With DFT (PBEsol), we obtain for Mg$_{2}$La$_{2}$Sb$_{2}$N (I4/mmm) (remark: without LO-TO splitting) a highest phonon wavenumber at q = 0 (without LO–TO splitting) of 399 cm^-1. Calculations on Ag$_{8}$As (I4/mmm) with DFT (PBEsol) (remark: without LO-TO splitting) yield a highest phonon wavenumber at q = 0 (without LO–TO splitting) of 152 cm^-1.